First-principles data

Formula & Case & Functional & Remark & Result \\
\hline
(0001)-oriented α-Al2O3 with a hydroxylated surface (15.3 bridging OH sites/nm²) & band of the bend of OH bonded to two Al (the 2nd highest in wavenumber of 3 such; 2 modes per cell) at the reacting site before the step O-H* + MoCl5 → O-MoCl4* + HCl, slab model with a cell area of 1.4 nm² & rev-vdW-DF2 & not checked against measurements; less sure, as it couples to atoms that were held & absolute IR intensity A per cell (E-field perpendicular to the surface) 1.2 km/mol \\
H-covered 4H-SiC(0001) & band of the bend of SiH bonded to three C (2 modes per cell) at the reacting site before the step SiH3(g) + H* → SiH4(g) (at a surface Si atom), slab model with a cell area of 1.0 nm² & PBEsol & not checked against measurements; less sure, as it couples to atoms that were held & absolute IR intensity A per cell (E-field perpendicular to the surface) 0.0 km/mol \\
bare molybdenum (110) substrate & band of the antisymmetric Mo-N stretch of NH2 bonded to two Mo (one mode per cell) at the reacting site after the step NH3 → NH2* + H* (NH3 dissociates at a bond to H), slab model with a cell area of 1.1 nm² & rev-vdW-DF2 & not checked against measurements; the product may have lower forms & absolute IR intensity A per cell (E-field perpendicular to the surface) 0.0 km/mol \\
H/Si(110) (H-capped everywhere but the reacting site) & band of the Ge-Cl stretch of Cl bonded to Ge (mixed with the motion of the slab's own bonds; one mode per cell) at the reacting site after the step SiH2Cl2(g) → SiH2Cl* + Cl* (at two bonded surface atoms (bare Ge and bare Ge)), slab model with a cell area of 1.3 nm² & r2SCAN+rVV10 & not checked against measurements; this method's intensities are noisy on Si and Ge, and weak ones by twofold or more; the product may have lower forms; less sure, as it couples to atoms that were held & absolute IR intensity A per cell (E-field perpendicular to the surface) 5.6 km/mol \\
Ge(100)-(2×1), with one H on each dimer atom & band of the Ge-H stretch of GeH bonded to three Ge (2 modes per cell) at the reacting site before the step Ge-H* + HfCl4 → Ge-HfCl3* + HCl, 1.3 nm² cell & r2SCAN+rVV10 & not checked against measurements; this method's intensities are noisy on Si and Ge, and weak ones by twofold or more & absolute IR intensity A per cell (E-field perpendicular to the surface) 58 km/mol \\
OH-terminated amorphous SiO2 (4.1 OH nm⁻²) & band of the torsion of OH bonded to Si (the lower in wavenumber of 2 such; one mode per cell) at the reacting site after the step O-H* + HfCl4 → O-HfCl3* + HCl, slab model with a cell area of 1.5 nm² & PBEsol & not checked against measurements; one small patch, and a learned potential made the glass; the product may have lower forms; less sure, as it couples to atoms that were held & absolute IR intensity A per cell (E-field perpendicular to the surface) 0.4 km/mol \\
clean Si0.75Ge0.25(001)-2×1 & band of the scissor of SiH2 bonded to two Si (mixed with the scissor of SiH2 bonded to Si; one mode per cell) at the reacting site after the step Si2H6(g) → Si2H5* + H* (at the two atoms of one dimer (bare Si and bare Si)), slab model with a cell area of 2.4 nm² & PBEsol & not checked against measurements; the product may have lower forms & absolute IR intensity A per cell (E-field perpendicular to the surface) 39 km/mol \\
GaN(0001) surface with 75% of the surface Ga sites terminated by OH and 25% by H2O & band of the wag of OH2 bonded to Ga (mixed with the bend of OH bonded to Ga; the lower in wavenumber of 2 such; one mode per cell), slab model with a cell area of 1.0 nm² & PBEsol & not checked against measurements; the slab has an unscreened polarization field; rough, from few k-points & total in-plane IR intensity per cell (both components added) 160 km/mol \\
β-Si3N4(0001) with 6.0 NH2 and 6.0 NH per nm² & band of the umbrella of CH3 bonded to Si (one mode per cell) at the reacting site after the step N-H* + SiMe2(NMe2)2 → N-SiMe(NMe2)2* + CH4, 1.5 nm² cell & PBEsol & not checked against measurements; the product may have lower forms; rough, from few k-points & total in-plane IR intensity per cell (both components added) 57 km/mol \\
hydroxylated m-HfO2(-111) (2.3 terminal OH and 2.3 μ-OH per nm²) & band of the O-H stretch of OH bonded to Hf (one mode per cell) at the reacting site before the step O-H* + HfBr4 → O-HfBr3* + HBr, slab model with a cell area of 1.3 nm² & PBEsol & not checked against measurements & absolute IR intensity A per cell (E-field perpendicular to the surface) 11 km/mol \\
AlN(10-10), with one NH2 on each top Al and one H on each top N & band of the scissor of NH2 bonded to Al (mixed with the scissor of NH2 bonded to Al and Mo; 5 modes per cell) at the reacting site after the step N-H* + MoO2Cl2 → N-MoO2Cl* + HCl, 0.9 nm² cell & r2SCAN+rVV10 & not checked against measurements; the product may have lower forms & absolute IR intensity A per cell (E-field perpendicular to the surface) 56 km/mol \\
hydroxylated bixbyite In2O3(111) surface with 3.4 bridging OH/nm² & band of the bend of OH bonded to three In (the lower in wavenumber of 2 such; one mode per cell) at the reacting site after the step O-H* + MoO2Cl2 → O-MoO2Cl* + HCl, slab model with a cell area of 1.8 nm² & PBEsol & not checked against measurements; noisy force constants; the product may have lower forms; rough, from few k-points & total in-plane IR intensity per cell (both components added) 350 km/mol \\